Simulation summary

1. diffusion of F along the Cu(111)–Ru(0001) coincidence boundary, surface cell ratio 13:12, misorientation 16.1°, Ru strain ε1 = -2.7%, ε2 = -2.7%: r2SCAN (remark: this method missed its lab check; an idealized interface) ΔE for moving the solute from its most stable bulk Cu site to the segregation site (negative = downhill) -0.52 eV